Calculated properties

PBE gives MgZnTe₂ in #156 (remark: without LO-TO splitting) a top zone-centre optical mode of 251 1/cm. Measurements on InN (Fm-3m) find a bulk modulus of 163 GPa (rock-salt, high-pressure phase, zero-pressure value, energy-dispersive XRD). PBE gives rock-salt indium nitride in #225 a bulk modulus of 161 GPa. PET-MAD-S 1.6 (machine-learned potential) predicts that AuAlTe₂ in #166 (remark: without LO-TO splitting) has a top zone-centre optical mode of 256 1/cm. PBE gives Pt₃NiGeSi₃ in #6 (remark: doubtful: it includes the strain energy of another functional's geometry) a formation energy per atom of -0.5 eV per atom.